Simulation summary

## reaction NH3* → NH2* + H* on Ru(0001) precovered with 1.9 chd per nm², 1.59 nm² cell, chd: 1,3-cyclohexadiene
harmonic transition-state theory on r2SCAN+rVV10//rev-vdW-DF2 results
remark: the same calculation in rev-vdW-DF2 missed its lab check on clean surfaces' barriers
log10 of the forward rate constant in s⁻¹ at 200 °C: 1.7
log10 of the forward rate constant in s⁻¹ at 300 °C: 3.7
log10 of the forward rate constant in s⁻¹ at 400 °C: 5.2
base-10 logarithm of the per-site reverse rate constant in s⁻¹ at 300 °C and unit coverages: 0.1

## surface reaction Al(CH3)3_ads → Al(CH3)2_ads + CH3_ads over Mo(111)
harmonic transition-state theory on rev-vdW-DF2 results
remark: this method missed its lab check on barriers
log10 of the forward rate constant in s⁻¹ at 200 °C: 8.2
log10 of the forward rate constant in s⁻¹ at 300 °C: 9.0
log10 of the forward rate constant in s⁻¹ at 400 °C: 9.6
base-10 logarithm of the per-site reverse rate constant in s⁻¹ at 300 °C and unit coverages: 8.7
log10 of the reaction probability per gas-surface collision at 300 °C: 0.0